Crystal & Method & Remark & Hole barrier from the film into the substrate [eV] & Electron barrier from the substrate into the film [eV] \\
\hline
PbSe(100)/ScAlN$_{2}$(010) [wurtzite (10-10)] & r2SCAN+rVV10 with HSE06 band edges & - & 1.23 & -2.67 \\
SiC(110) [F$\bar{4}$3m]/Ga$_{2}$AsP(112) [zincblende (110)] & r2SCAN+rVV10 with HSE06 band edges & - & -1.41 & -0.942 \\
Pnnm PtO2(010) on Pnma YCrO3(001) & r2SCAN+rVV10 with HSE06 band edges & - & 0.661 & -1.66 \\
SrMg$_{2}$Sb$_{2}$(0001)/GaAs(100), coincidence cell 4 & r2SCAN+rVV10 with HSE06 band edges & - & -0.233 & -0.244 \\
Fm-3m K2SiF6(111) on P-3m1 La2O2S(0001) & r2SCAN+rVV10 with HSE06 band edges & - & -4.48 & 1.64 \\
Ag$_{3}$PS$_{4}$(100)/NaYS$_{2}$(0001) & r2SCAN+rVV10 with HSE06 band edges & - & 0.594 & -0.291 \\
R-3c LaAlO3(10-14) on R3c BiFeO3(11-20) & r2SCAN+rVV10 with HSE06 band edges & - & -0.799 & 1.06 \\
Mg$_{2}$GeO$_{4}$(111)/Ba$_{5}$Nb$_{4}$O$_{15}$(0001) & r2SCAN+rVV10 with HSE06 band edges & - & 0.887 & 2.04 \\
Pnma Ca2Ge(001) on R-3m KPrO2(10-14), fit 2 & r2SCAN+rVV10 with HSE06 band edges & 4f levels left out & 4.19 & -0.140 \\
MgO(100)/MgBe$_{2}$N$_{2}$(10$\bar{1}$1) & r2SCAN+rVV10 with HSE06 band edges & - & -2.36 & -1.09 \\
Sc$_{4}$C$_{3}$(100)/CaMoO$_{4}$(001) & r2SCAN+rVV10 with HSE06 band edges & - & 4.61 & 0.759 \\
Ga$_{2}$AsP(100) [zincblende (110)]/AgAuF$_{4}$(110) & r2SCAN+rVV10 with HSE06 band edges & - & 1.70 & 1.16 \\